Calculated properties

[r2SCAN meta-GGA] YCu2GeAs (I4mm): mean density of states in a window of roughly ±0.2 eV centred on EF = 0.461 states/eV per atom
[DFT-LDA] MgScAg2 (No. 225), keeping the MgScCu2 lattice: mean density of states in a window of roughly ±0.2 eV centred on EF = 0.532 states/eV per atom, mean carrier speed at the Fermi energy = 5.829 10⁵ m/s
[vdW-DF2] Ta2MoPd (No. 123): mean density of states in a window of roughly ±0.2 eV centred on EF = 0.908 states/eV per atom, mean carrier speed at the Fermi energy = 3.956 10⁵ m/s
[r²SCAN+SOC] BaPdZn2 (R-3m), +3.6% biaxial strain in the (0001) plane: mean density of states in a window of roughly ±0.2 eV centred on EF = 0.507 states/eV per atom, mean carrier speed at the Fermi energy = 5.606 10⁵ m/s, total energy per atom referenced to zero strain = 26.45 meV atom⁻¹, average in-plane stress (tensile positive) = 4.657 GPa
[DFT (PBEsol)] HgSnSTe (No. 12), keeping the PbSnSTe lattice: mean density of states in a window of roughly ±0.2 eV centred on EF = 0.406 states/eV per atom
[revTPSS] YAu5As (No. 123): mean density of states in a window of roughly ±0.2 eV centred on EF = 0.427 states/eV per atom
[r²SCAN+SOC] In5N2PAs2 (No. 160), +0.8% (0001) biaxial strain: mean density of states in a window of roughly ±0.2 eV centred on EF = 0.075 states/eV per atom
[r2SCAN meta-GGA] MgTiGa2 (P4/mmm), on the lattice of MgZrGa2: mean density of states in a window of roughly ±0.2 eV centred on EF = 0.398 states/eV per atom, mean carrier speed at the Fermi energy = 5.219 10⁵ m/s, orientationally averaged unscreened plasma frequency = 4.593 eV, in-plane Drude plasma frequency = 4.420 eV, free-carrier plasma energy in the c direction = 4.920 eV, mean ρ0 × λ over crystal directions = 15.71 10⁻¹⁶ Ω m²